| Compound | Symmetry | Case | Theory | Remark | Result |
|---|---|---|---|---|---|
| amorphous InGaZnO4 with a low mass density of 5.53 g cm⁻³ | - | Zn atom (bonded to 4 O at 1.94 to 2.04 Å) (the 3rd highest in coupling of 3 such), defect-free, quenched sample 1 | HSE06 on r2SCAN geometries | such values missed their lab check; a learned potential made the glass | quadrupole coupling C_Q of ⁶⁷Zn -24.7 MHz |
| gas-phase dissociative electron attachment e⁻ + WOF4(OMe2) → WF4(OMe2)⁻ (as loosely held pieces) + O | - | - | B2GP-PLYP-D3(BJ)//ωB97X-D3(BJ) | not checked against measurements | thermochemical threshold energy at 0 K 6.09 eV |
| wurtzite AlN | P63mc | interstitial C, charge +3, spin 1/2, about C3v symmetry, nucleus: N with 1 C at 1.47 Å and 3 Al at 1.94 to 2.01 Å, 1.47 Å from the atom with the most spin, mean of 3 alike | DD-PBE0 on HSE06 geometries | this charge is never the stable one; a lower, rearranged state exists | isotropic ¹⁴N hyperfine coupling a 8.66 MHz; axial ¹⁴N hyperfine coupling b (A∥ = a + 2b) 4.96 MHz; quadrupole coupling eQVzz/h of ¹⁴N 3.42 MHz; net spin on the atom (in its Voronoi cell) 0.090 electrons |
| gaseous CuCp(CNMe) | - | CNMe: methyl isocyanide | PBE0-D3(BJ) | - | dipole moment 6.03 D; HOMO energy -5.53 eV; theoretical HOMO-LUMO gap 5.06 eV; zero-point energy 343.2 kJ/mol; standard entropy at 298 K 418 J/(mol K); harmonic wavenumber of the strongest infrared band 2287 cm-1 |
| anatase TiO2 (001) (bulk I41/amd, free-standing slab, 6 cation layers) | - | in-plane lattice relaxed, with areas as cut, bare | one-shot HSE06 on r2SCAN+rVV10 orbitals and geometries | this method missed its lab check; the k-mesh can miss a band edge | ionisation energy (from the bulk band edge, mean of both faces) 8.17 eV |
| antipolar orthorhombic (Pbca) Hf0.5Zr0.5O2 co-doped with 12.5 cat.% In and 12.5 cat.% Nb | - | stress-free, one quasi-random Hf12Zr12In4Nb4O64 cell | DFT (LDA) | not checked against measurements | energy relative to the polar Pca21 phase -14.5 meV per formula unit |
| TiN(001)/amorphous HfO2/TiN(001) with an excess of 5.2 O atoms nm⁻² | - | added F atom (bonded to 2 Hf at 2.06 to 2.08 Å with an angle of 143°; 2.5 Å into the amorphous HfO2 from the electrode's outer plane) at interstitial F (2.5 Å into the amorphous HfO2 from the electrode's outer plane) in a stack | DFT-r2SCAN | one small model of the interface; the stack has a lower, rebuilt form; includes a wider rearrangement of the stack; atoms move off their sites | Bader charge of F (ground state) -0.80 e; gain of electrons on the atom with a core hole (in the bands within about 1 eV of the Fermi level) 0.00 |
| clean (100) surface of germanium with p(2×2) ordering of buckled dimers | - | F atom (bonded to Ge of the surface; F-surface Ge 1.76 Å) of reacted XeF2 (split into Xe (with no bond to the surface) and 2 × F (on Ge)), coverage 0.78 per nm² | r2SCAN on r2SCAN+rVV10 geometries | other products may be lower | Bader charge of F (ground state) -0.72 e; Bader charge of F (with the core hole, counting its charge) 0.00 e; adsorbate's gain of Bader electrons with the core hole (which overstates the charge transfer) 0.26 |
| O⁻ + OsF2⁺ ion-pair channel of gas-phase OsOF2 under electron impact | - | - | CCSD(T)//ωB97X-D3(BJ) | not checked against measurements; some of this molecule's thresholds have a large triples correction | thermochemical threshold energy at 0 K 14.04 eV |
| product-side complex on the gas-phase ligand-exchange pathway from AlH(CH3)2 + SiH2Cl2 to Al(CH3)2Cl + SiH3Cl | - | singlet | ωB97X-D3(BJ) | - | Al-H distance (bond that the reaction breaks) 3.47 Å; Al-H Mayer bond order (bond that the reaction breaks) 0.00; Si-Cl distance (bond that the reaction breaks) 3.34 Å; Si-Cl Mayer bond order (bond that the reaction breaks) 0.06; Al-Cl distance (bond that the reaction forms) 2.15 Å; Al-Cl Mayer bond order (bond that the reaction forms) 1.02 |
| polar orthorhombic (Pca21) HfO2 with Gd on 6.25% of the cation sites and F on 3.12% of the anion sites | - | stress-free, one quasi-random Hf30Gd2O62F2 cell | DFT-HSE06 | not checked against measurements | mean optical permittivity 4.33 |
| isolated neutral Cu–Os atom pair | - | lowest electronic state found, head-on collision, by centre-of-mass energy | scalar-relativistic LDA | not checked against measurements; lacks spin-orbit coupling, which matters here | distance of closest approach (at 1 eV) 1.749 Å; distance of closest approach (at 3 eV) 1.674 Å; distance of closest approach (at 10 eV) 1.519 Å; distance of closest approach (at 30 eV) 1.317 Å; distance of closest approach (at 100 eV) 1.079 Å |